Simulation summary

In-Ga-Zn oxide (amorphous, 2:1:3 metal atomic ratio), O atom (bonded to 1 In, 1 Ga and 2 Zn; 2.56 Å from the defect) at an O vacancy holding one H (charge -1; as H on metal; the missing O was bonded to 2 In and 1 Ga; nearest metals Ga at 2.0 Å, In at 2.4 Å, In at 2.4 Å, Zn at 3.1 Å and Ga at 3.1 Å) by HSE06 on r²SCAN geometries (remark: such values missed their lab check; a learned potential made the glass; it may ionize in a larger cell; metals trap two of the electrons, and in HSE06 such forms are almost never as stable as charge +1; includes a lasting rearrangement of the glass) -> NQCC C_Q for ¹⁷O -3.87 MHz